We ran a mean-field microkinetic model on optB88-vdW//rev-vdW-DF2 (worse than guessing on published processes) on thermal ALD of Ru on Ru(10-15) from Ru(2,3-dimethylbutadiene)(CO)3, followed by O3 (doses: 10 Pa for 2 s then 100 Pa for 10 s, with 5 s purges, dmbd: 2,3-dimethylbutadiene) (remark: this model missed its lab check; every site acts as a step edge in the model; the precursor already loosens a ligand as it lands; the model has no sink for the precursor's carbon, so any that stays limits growth; saturation is unsure, as dense layers rebuild the surface; no growth of Ru, with solid RuO2 favoured; that may be false, as this functional puts deposition too far uphill) and found that its net Ru growth per cycle (100 °C) is 0.00 atoms/nm².